Computed values

## gas-phase reaction SiBr3 → SiBr2 + Br
PBE0-D3(BJ) results
initial-state Si-Br bond length for the ligand that is lost: 2.213 angstrom
total Mayer-Wiberg bond order to the leaving ligand: 1.01
relaxed force constant (1/compliance constant) of the scissile bond: 217 N/m
sum of Bader atomic charges over the leaving ligand in the reactant: -0.65 e
unrelaxed electronic dissociation energy: 251 kJ mol⁻¹